Simulation summary

HISS predicts that Ni substituting for Mg in MgCN2 (space group R-3m) (1 in 16) has a calculated largest gap near EF of 5.062 eV, a calculated E_gap (HOMO-LUMO) of 5.062 eV, a net μ_spin per cell of 2 μB and a maximum local spin moment of 1.733 μB. PBEsol predicts that a (100) slab of FeCoPt (space group #44) (3.9 Å film) has a D(E) averaged from about 0.2 eV below to about 0.2 eV above EF of 1.269 states/eV per atom, a degree of spin polarisation around EF of -66.80 % and a maximum local spin moment of 2.987 μB.